DFT results

amorphous ternary oxide containing gallium and zinc in a mole ratio of 1 to 1, Ga atom (bonded to 4 O; 3.01 Å from the defect) at interstitial H (charge -1; as a hydroxyl; nearest metals Zn at 2.4 Å, Ga at 2.5 Å, Ga at 2.6 Å, Zn at 2.7 Å and Ga at 3.0 Å); LAK on r2SCAN geometries (remark: such values missed their lab check; a learned potential made the glass; metals trap two of the electrons; includes a lasting rearrangement of the glass); ⁷¹Ga quadrupole coupling C_Q (eQV_zz/h) -20.9 MHz